Calculated properties

Within DFT-LDA, Mg3Cd3Te5S (space group P31m) is found to have a calculated band gap of 1.15 eV. Measurements on bulk HfO2 (monoclinic, P21/c) find a band gap of 5.7 eV. The (1 0 0) face of t-hafnium oxide (5.3 Å thin film) was studied in PBE0@PBE, where its calculated band gap equals 4.93 eV. monoclinic gallium niobate (space group #12) was studied in HSE06@PBE, where its calculated band gap equals 5.60 eV. Within r2SCAN meta-GGA, rhombohedral TiMg$_2$GeO$_6$ (space group #146) is found to have a calculated band gap of 3.76 eV.